First-principles data

[r2SCAN+rVV10] amorphous 27.6Al2O3–36.8ZnO–31.6SiO2–3.9P2O5 (mol%) (remark: a learned potential made the glass): density = 3.422 g/cm³, Young's modulus = 99.310 GPa, mean coordination of the cations = 4.295, mean bond length = 1.800 Å, formation energy = -2.712 eV/atom
[r2SCAN with HSE06's shift] amorphous 61.5HfO2–24TiO2–10.4ZrO2–4.2Al2O3 (mol%) (remark: a learned potential made the glass): calculated Tauc gap = 4.322 eV, refractive index at 633 nm = 2.160
[HSE06 hybrid DFT] amorphous La18.18Hf18.18O63.64, holes trapped by the film itself (remark: this method missed its lab check; a learned potential made the glass): standard deviation over sites of the vertical level above valence band (charge +1 to 0) = 0.18 eV
[r2SCAN+rVV10] amorphous 87.6ZnO–6.7Ga2O3–5.6Al2O3 (mol%) (remark: a learned potential made the glass): electronic dielectric constant = 3.85, static dielectric constant = 12.4